DFT results

Formula & Space group & System & Theory & Remark & Result \\
\hline
NiCuAl & I4mm & -2% biaxial strain in the (100) plane & PET-OMat-S (machine-learned potential) & - & energy relative to the unstrained cell 0.861 meV/atom; mean in-plane stress, positive in tension -0.330 GPa \\
Ti2GeO6 & C2 & - & mBJ & doubtful & hole mass (harmonic mean over directions) 3.810 m_e \\